Within SevenNet-0 (machine-learned potential), Fe2Co3Pt3 (R-3m) is found to have a lowest optical phonon frequency at Γ (imaginary shown as negative) of 42.84 cm-1.

PdTe2 (P-3m1) was studied in PET-MAD-S 1.6 (machine-learned potential), where its lowest optical phonon frequency at Γ (imaginary shown as negative) equals 79.58 cm-1.

antifluorite K2O (+1.6% axial strain in the [111] direction) was studied in DFT (LDA), where its lowest optical phonon frequency at Γ (imaginary shown as negative) equals 161.8 cm-1, its average high-frequency dielectric constant equals 3.222, its mean long-wavelength refractive index equals 1.795 and its signed birefringence (nε − nω) equals -0.006.

Within GFN1-xTB (tight binding), AlGa3P3Sb (Pmm2) is found to have a lowest optical phonon frequency at Γ (imaginary shown as negative) of 34.84 cm-1.

alpha-MoSi2 (I4/mmm) (-0.75% isotropic strain within the (110) plane) was studied in MACE-MPA-0 (machine-learned potential), where its lowest optical phonon frequency at Γ (imaginary shown as negative) equals 252.4 cm-1.

Within rigid-ion Morse (force field), ordered Mg0.5Zn0.5O (Cmmm) (+1.6% biaxial strain in (001), no Poisson relaxation) is found to have a lowest optical phonon frequency at Γ (imaginary shown as negative) of 72.45 cm-1.

Within DFT-PBE, ordered Cs0.5Na0.5F (R-3m) (+1% isotropic strain within the (0001) plane) is found to have a lowest optical phonon frequency at Γ (imaginary shown as negative) of 65.57 cm-1, an average high-frequency dielectric constant of 2.222, a mean long-wavelength refractive index of 1.491 and a signed birefringence (nε − nω) of -0.027.

Within DFT-PBEsol, CoSbS (P213) (-1.6% isotropic strain within the (001) plane) is found to have a lowest optical phonon frequency at Γ (imaginary shown as negative) of 115.4 cm-1.

Within PET-OMAD-S (machine-learned potential), Pb3P2As4I4 (P3m1) is found to have a lowest optical phonon frequency at Γ (imaginary shown as negative) of -75.79 cm-1.

Within DFT-PBEsol, BaTe2 (I4/mcm) (+2% biaxial strain in (001), no Poisson relaxation) is found to have a lowest optical phonon frequency at Γ (imaginary shown as negative) of -27.93 cm-1.

NbTi2N3 (P-3m1) was studied in SevenNet-0 (machine-learned potential), where its lowest optical phonon frequency at Γ (imaginary shown as negative) equals 103.7 cm-1.

Within SevenNet-0 (machine-learned potential), Ba4HfZrPb2O12 (P4/mmm) is found to have a lowest optical phonon frequency at Γ (imaginary shown as negative) of -115.1 cm-1.

Within DFT (LDA), cubic FeVSb (constrained to the NbFeSb lattice) is found to have a lowest optical phonon frequency at Γ (imaginary shown as negative) of 174.3 cm-1.

Within SevenNet-0 (machine-learned potential), ordered Sc0.875Al0.125N (C2/m) is found to have a lowest optical phonon frequency at Γ (imaginary shown as negative) of 131.2 cm-1.

Within DFT-PBEsol, PtRu9 (P-6m2) is found to have a lowest optical phonon frequency at Γ (imaginary shown as negative) of 51.42 cm-1.

Within AM05, GeSi5 (I-4m2) (at 4 GPa) is found to have a lowest optical phonon frequency at Γ (imaginary shown as negative) of 100.1 cm-1.

Al3W2 (Fmmm) was studied in DFT-PBE, where its lowest optical phonon frequency at Γ (imaginary shown as negative) equals -37.77 cm-1.

ZrSe (P63/mmc) (constrained to the ZrTe lattice) was studied in DFT-PBEsol, where its lowest optical phonon frequency at Γ (imaginary shown as negative) equals 115.5 cm-1.

HfF4 (P2/c) was studied in PBE+D3(BJ), where its lowest optical phonon frequency at Γ (imaginary shown as negative) equals 93.00 cm-1.

Al2HgPd4Li (R-3m) was studied in PET-OMat-S (machine-learned potential), where its lowest optical phonon frequency at Γ (imaginary shown as negative) equals 82.40 cm-1.

Within PET-OMat-S (machine-learned potential), rock-salt CdO (+1.6% [110] uniaxial strain, lateral dimensions fixed) is found to have a lowest optical phonon frequency at Γ (imaginary shown as negative) of 208.6 cm-1.

Within DFT-PBE, PbSi2C3 (Imm2) (+2.4% [010] uniaxial strain, lateral dimensions fixed) is found to have a lowest optical phonon frequency at Γ (imaginary shown as negative) of 153.8 cm-1.

Within rigid-ion Morse (force field), ZrMgLi2O4 (I-4m2) (-0.8% axial strain in the [001] direction) is found to have a lowest optical phonon frequency at Γ (imaginary shown as negative) of -152.8 cm-1.

cuprite Cu2O was studied in PBE+D3, where its lowest optical phonon frequency at Γ (imaginary shown as negative) equals 55.34 cm-1.

Hg6STe5 (P-4m2) was studied in PET-MAD-S 1.6 (machine-learned potential), where its lowest optical phonon frequency at Γ (imaginary shown as negative) equals 17.85 cm-1.

Within DFT-r2SCAN, quartz-type BeF2 (P3121) is found to have a lowest optical phonon frequency at Γ (imaginary shown as negative) of 99.42 cm-1.

Within DFT-PBE, SnSi4C5 (I-4m2) (-0.75% biaxial strain in the (001) plane) is found to have a lowest optical phonon frequency at Γ (imaginary shown as negative) of 138.2 cm-1.

Within DFT-r2SCAN, BiNa3O4 (I-42m) is found to have a lowest optical phonon frequency at Γ (imaginary shown as negative) of 137.2 cm-1.

Within PET-OMAD-S (machine-learned potential), AlIn3PAs3 (Pm) is found to have a lowest optical phonon frequency at Γ (imaginary shown as negative) of 47.94 cm-1.

Within PBEsol+D3, S (P3221) (-0.75% biaxial strain in the (0001) plane) is found to have a lowest optical phonon frequency at Γ (imaginary shown as negative) of 18.76 cm-1.

InS (R3m) was studied in PBE+D3(BJ), where its lowest optical phonon frequency at Γ (imaginary shown as negative) equals 47.03 cm-1.

FeBi2ScO6 (R3) (+2.25% biaxial strain in (0001), no Poisson relaxation) was studied in DFT-PBEsol (remark: not the ground state), where its lowest optical phonon frequency at Γ (imaginary shown as negative) equals 70.72 cm-1.